compound  space group  theory  remark  formation energy [eV per atom]
NaInSTe  Cc  WC  -  -0.7
monoclinic PbZn$_{3}$Se$_{2}$STe  Cm, no. 8  SCAN  doubtful: it includes the strain energy of another functional's geometry  -0.6